Computed values

formula & symmetry & case & functional & remark & result \\
\hline
am-InGaZnO$_4$ with a surface OH concentration of 6.9 per nm² & - & O atom (bonded to H and C; donating an H bond to O) of intact adsorbed acetic acid, coverage 0.86 × 10¹⁴ cm⁻² & HSE06 ΔSCF on r2SCAN+rVV10 geometries & not checked against measurements; one small patch, and a learned potential made the glass; the surface is metastable, as it has a lower form & ΔBE(O 1s) vs. O bonded to H and C in AcOH(g) -1.78 eV \\
(101) surface of α-cristobalite SiO$_2$ with a single-silanol density of 4.9 nm⁻² & - & O atom (in a molecule with no bond to the surface; bonded to C and Si; accepting an H bond from O; one of 3 alike) of intact adsorbed SiPh(OMe)3, coverage 0.61 × 10¹⁴ cm⁻² & r2SCAN ΔSCF on r2SCAN+rVV10 geometries & not checked against measurements & core-level O 1s binding-energy shift (relative to O bonded to C and Si in gaseous SiPh(OMe)3) 0.76 eV; initial-state part of the O 1s shift (relative to O bonded to C and Si in gaseous SiPh(OMe)3) 1.57 eV; final-state (screening) part of the O 1s shift (relative to O bonded to C and Si in gaseous SiPh(OMe)3) -0.81 eV \\
amorphous In-Ga-Zn-O (In:Ga:Zn = 2:1:1) & - & O atom (neighbours Zn at 1.93 Å (which has 4 O), Zn at 1.95 Å (4 O), In at 2.14 Å (6 O), Ga at 2.16 Å (5 O); 3.12 Å from the defect) at an O vacancy (charge 0; the missing O was bonded to 1 Ga and 2 Zn; nearest metals Ga at 1.6 Å, Zn at 1.6 Å, Zn at 2.8 Å, Zn at 3.0 Å and Zn at 3.3 Å) & HSE06 ΔSCF on r2SCAN geometries & not checked against measurements; a learned potential made the glass & O 1s core-level shift (CLS) from the mean O binding energy in the pristine film -0.17 eV \\
hydroxylated monoclinic HfO2(-111), with 2.3 terminal OH and 2.3 bridging OH per nm² & - & O atom (bonded to C and Si; one of 2 alike) of intact adsorbed Si(OEt)4, coverage 0.76 per nm² & r2SCAN ΔSCF on r2SCAN+rVV10 geometries & not checked against measurements & O 1s XPS chemical shift with respect to gaseous tetraethyl orthosilicate (O bonded to C and Si) -1.20 eV; initial-state part of the O 1s shift (relative to O bonded to C and Si in gaseous Si(OEt)4) -0.14 eV; final-state (screening) part of the O 1s shift (relative to O bonded to C and Si in gaseous Si(OEt)4) -1.06 eV \\
SiO$_2$-on-silicon system with (001) substrate orientation & - & O atom (bonded to 2 Si at 1.60 to 1.62 Å with an angle of 143°; 3.8 Å from the defect's centre; 0.1 Å into the Si from the interface) at N on Si's site with added H (charge 0; 3.5 Å into the Si from the interface) in a stack & PBEsol ΔSCF on HSE06 geometries & atoms' shifts narrowly missed their lab check; one small model of the interface & O 1s core-level shift (CLS) referenced to the same atom in the defect-free cell -0.04 eV; O 1s core-level shift in the initial-state approximation, with respect to the same atom in the absence of the defect -0.13 eV; final-state relaxation contribution to the O 1s BE shift vs. the same atom with no defect 0.09 eV \\
gallium zinc oxide (amorphous, 1 Ga per 2 Zn) & - & O atom (neighbours Ga at 1.84 Å (which has 4 O), Ga at 1.84 Å (4 O), Zn at 1.96 Å (4 O)), no defects, quench #1 & HSE06 ΔSCF on r2SCAN geometries & not checked against measurements; a learned potential made the glass & O 1s core-level shift (CLS) from the mean O binding energy in the pristine film 0.21 eV \\
bare Ge(100) in the p(2×2) buckled-dimer reconstruction & - & O atom (in O2; bonded to O, and to Ge of the surface; one of 2 alike) of reacted O3 (split into O (on Ge) and O2 (on Ge)), coverage 0.78 × 10¹⁴ cm⁻² & PBEsol ΔSCF on r2SCAN+rVV10 geometries & not checked against measurements; other products may be lower; less sure, as electrons probably drifted into a level that the hole pulls down & O 1s binding energy shift relative to O bonded to O in gas-phase O$_3$ -5.59 eV \\
amorphous In-Ga-Zn-O (In:Ga:Zn = 1:3:2) & - & O atom (neighbours Ga at 1.84 Å (which has 4 O), Ga at 1.92 Å (3 O), In at 2.14 Å (5 O); 3.29 Å from the defect) at an O vacancy holding one H (charge -1; as H on metal; the missing O was bonded to 3 Ga; nearest metals Ga at 1.6 Å, Ga at 1.8 Å, Ga at 2.1 Å, Ga at 3.4 Å and Ga at 3.6 Å) & LAK ΔSCF on r2SCAN geometries & not checked against measurements; a learned potential made the glass; metals trap two of the electrons, and in HSE06 such forms are almost never as stable as charge +1; without the cell's charged background, about 0.2 eV higher per unit of positive charge & O 1s core-level shift (CLS) from the mean O binding energy in the pristine film -0.28 eV \\
clean (111) surface of iridium & - & O atom (bonded to H and C, and to Ir of the surface) of intact adsorbed CF3COOH, coverage 0.98 × 10¹⁴ cm⁻² & PBEsol ΔSCF on r2SCAN+rVV10 geometries & not checked against measurements & oxygen 1s binding energy plus the work function of the adsorbate-free surface, relative to the 1s binding energy of oxygen bonded to hydrogen and carbon in CF$_3$COOH vapor -3.32 eV \\
bare hexagonal La2O3(0001) & - & surface O atom (bonded to 4 La; 0.8 Å below the adsorbate-free surface's top heavy atom; one of 3 alike) beside the adsorbed product of the step HfCl4 → HfCl3* + Cl*, coverage 0.83 per nm² & HSE06 ΔSCF on r2SCAN+rVV10 geometries & its lab check passed, but had no case like this; the substrate's O line converged slowly; the product may have lower forms; a little less sure, as it converged slowly & O 1s chemical shift referenced to the substrate's own O 1s line -0.05 eV \\
amorphous Al$_2$O$_3$/monolayer MoS$_2$ stack & - & O atom (bonded to 3 Al at 1.74 to 1.87 Å; 6.4 Å into the amorphous Al2O3 from the interface) in a stack & r2SCAN ΔSCF on HSE06+D3(BJ) geometries & atoms' shifts narrowly missed their lab check; one small model of the interface & O 1s XPS peak shift towards higher binding energy from the average position inside the amorphous Al$_2$O$_3$ 0.20 eV \\
alpha-Al$_2$O$_3$ & R-3c, No. 167 & V$_{\mathrm{O}}$ defect, charge +2, atom: O with 4 Al at 1.87 to 1.97 Å, 2.4 Å from the defect & PBEsol ΔSCF on r2SCAN geometries & such values missed their lab check & O 1s BE shift vs. pristine crystal 1.00 eV \\
β-Ga2O3 & C2/m & Si on Ga's site next to a vacancy of Ga, charge -2, on the Ga site with 4 O at 1.84 to 1.87 Å, atom: O with 1 Si at 1.75 Å and 2 Ga at 1.95 Å, 1.7 Å from the defect & PBEsol ΔSCF on r2SCAN geometries & such values missed their lab check & oxygen 1s core-electron binding energy minus its value at the same site in the defect-free lattice -0.84 eV; O 1s core-level binding energy shift relative to the average over O sites in the perfect crystal -1.06 eV \\
gallium zinc oxide (amorphous, 2 Ga per 1 Zn) & - & O atom (of a hydroxyl; neighbours Ga at 1.85 Å (which has 4 O), Ga at 1.97 Å (4 O); H at 0.984 Å; 0.98 Å from the defect) at interstitial H (charge -1; as a hydroxyl; nearest metals Ga at 2.5 Å, Ga at 2.5 Å, Zn at 2.9 Å, Ga at 3.0 Å and Ga at 3.2 Å) & HSE06 ΔSCF on r2SCAN geometries & a learned potential made the glass; metals trap two of the electrons, and in HSE06 such forms are almost never as stable as charge +1; includes a lasting rearrangement of the glass; without the cell's charged background, about 0.2 eV higher per unit of positive charge & O 1s core-level shift (CLS) from the mean O binding energy in the pristine film 1.56 eV \\
C-type Y$_2$O$_3$ & - & Sb$_{\mathrm{Y}}$ defect, charge 0, on the Y site with 6 O at 2.28 Å, atom: O with 1 Sb at 2.14 Å and 3 Y at 2.32 to 2.42 Å, 2.1 Å from the defect & r2SCAN ΔSCF & such values missed their lab check & O 1s BE shift vs. pristine crystal 0.36 eV; initial-state contribution to the O 1s core-level shift relative to the perfect crystal 0.65 eV; final-state contribution to the O 1s core-level shift relative to the perfect crystal -0.29 eV \\